DFT results

r²SCAN+D3(BJ) predicts that a 2D sheet of Mg2SeI2 (R-3m, #166) (3-layer slab) has an ionization potential of 6.4 eV. DFT-PBEsol gives Ta6Co7 (R-3m, #166) a bulk modulus K of 256 GPa. r²SCAN+SOC predicts that the (11-20) face of RbAlSbH (R3m, #160) (8.7 Å thick film) (remark: doubtful: it includes the strain energy of another functional's geometry) has an E_surf of 0.4 J/m². MACE-MPA-0 (machine-learned potential) gives the (110) face of YTi2Co3 (P4/mmm, #123) (8.4 Å thick film) an E_surf of 1.3 J/m². DFT-HSE06 gives TiTaNiAu (P4mm, #99) a density of states N(E) averaged over approximately E_F ± 0.4 eV of 0.372 states/eV per atom. HSE03 gives MgCd3Zn2O6 (R3, #146) a calculated largest E_g near the Fermi energy of 1.576 eV and a calculated highest occupied to lowest unoccupied eigenvalue gap of 1.576 eV. HSE06+D3 gives a 2D sheet of TeS2 (C2, #5) (4-layer slab) a calculated min. direct gap of 2.632 eV and a m_h* (harmonic average over directions) of 0.947 m₀. DFT-HSE06 predicts that P substituting for B in Sr2Pt6BSb (R-3m) (1 in 4) has a density of states N(E) averaged over approximately E_F ± 0.4 eV of 0.333 states/eV per atom.